First-principles data

Compound; Space group; Case; Theory; Remark; Result
TiPbS2Se2; No. 156; Nb_Pb center, substituted fraction x = 1/4; LDA; -; average DOS within approximately ±0.4 eV of the Fermi level 0.444 states/eV per atom
Cu3TaSe4; No. 215; -; PBEsol; -; static dielectric constant κ 8
ordered InP0.5Sb0.5; No. 160; -; SevenNet-0 (machine-learned potential); -; "Hill shear modulus 11.81 GPa; E_VRH 32.14 GPa; elastic stiffness constant C11 54.40 GPa; elastic stiffness constant C12 29.17 GPa; elastic stiffness constant C13 29.05 GPa; elastic stiffness constant C33 62.72 GPa"
L10-ordered MnGa; -; -; r2SCAN; -; magnetic moment 1.4 μ_B/atom
NaLuS2; No. 166; Bi_Lu center, substituted fraction x = 1/7; PBEsol; -; "calculated maximum gap around the Fermi energy 2.411 eV; calculated electronic gap between occupied and empty levels 2.411 eV"
C15 ScNi2; -; -; rVV10; -; average DOS within approximately ±0.4 eV of the Fermi level 0.822 states/eV per atom
Ni2Cu3; No. 71; (001) surface plane, film thickness 19.0 Å; PET-OMat-S (machine-learned potential); -; γ_surf 2.4 J/m²
rocksalt AgCl; -; Mn_Ag center, substituted fraction x = 1/16; r2SCAN; doubtful: it includes the strain energy of another functional's geometry; substitutional energy -0.4 eV
Pb2SnCd2S5; R3m; (11-20) surface, 8.0 Å film; PBEsol; -; conduction band minimum below the vacuum level 3.5 eV
Si2CGe; No. 156; v_Si[0] center (site 3 of 6), simulation box of 36 atoms; LDA; -; average DOS within approximately ±0.4 eV of the Fermi level 0.200 states/eV per atom
CoPt2NiSi4; Pm; Cu substituting for Ni, 1 in 4; r2SCAN; -; "a-axis length 5.345 Å; cell length b 3.422 Å; lattice parameter c 5.858 Å; average nearest-neighbor distance at the 10-coordinate dopant site 2.556 Å; relative change in volume per atom 0.651 %"
ScGaMgO4; No. 160; (11-20) surface plane, film thickness 8.3 Å; revTPSS; -; ionization potential 5.7 eV
ZnCdIn4S8; No. 119; Hf_In center, substituted fraction x = 1/8; LDA; -; "calculated maximum gap around the Fermi energy 1.204 eV; calculated electronic gap between occupied and empty levels 0.000 eV"
LaPt2Si2; No. 129; Pd_Pt center (4-fold site), dopant: Pd, 12.5%; PBE; -; average DOS within approximately ±0.4 eV of the Fermi level 0.488 states/eV per atom
Sn3S2Te2Se2; -; sheet; PBEsol; doubtful: the cell and its end members may not have kept one structure; mixing enthalpy ΔH_mix with respect to Sn3S2Se4 and Sn3S2Te4 in the same 2D structure -8.441 meV/atom
MgZnSn4O10; No. 38; Ga_Sn center (site 1 of 2), substituted fraction x = 1/12; PBE; -; "a-axis length 10.28 Å; cell length b 3.988 Å; lattice parameter c 10.45 Å; average nearest-neighbor distance at the 6-coordinate dopant site 2.061 Å; relative change in volume per atom -1.217 %"
AgAlSSe; R3m; Zn substituting for Al, under +3% of biaxial strain in the (0001) plane (on the ordered crystal's own axes), 25% Zn; PBE; -; "a-axis length 4.208 Å; lattice parameter c 19.63 Å; avg. dopant–NN distance 2.257 Å; relative change in volume per atom 0.288 %"
CdGePAs; No. 160; (11-20) surface plane, film thickness 4.1 Å; MACE-MPA-0 (machine-learned potential); -; γ_surf 0.2 J/m²
In3AlP2As2; No. 8; (010) surface plane, film thickness 8.3 Å; PBEsol; -; conduction band minimum below the vacuum level 4.0 eV
Na6SiTe; P-6m2; (11-20) surface, 8.0 Å film; PBE; -; average DOS within approximately ±0.2 eV of the Fermi level 0.463 states/eV per atom
Cr2TiS4; No. 12; (001) surface plane, film thickness 5.3 Å; PBEsol; -; magnetic moment 0.5 μ_B/atom
ZnTi4As4Se; No. 139; -; PBEsol; -; E_form -0.5 eV/atom
HfTi2VO8; No. 35; Bi_Ti center (site 2 of 2), substituted fraction x = 1/4; r2SCAN; -; "a-axis length 7.074 Å; cell length b 6.581 Å; lattice parameter c 6.153 Å; average nearest-neighbor distance at the 6-coordinate dopant site 2.291 Å; relative change in volume per atom 10.59 %"
NbOCl3; No. 113; -; r2SCAN+rVV10; -; "calculated maximum gap around the Fermi energy 3.144 eV; calculated electronic gap between occupied and empty levels 3.144 eV"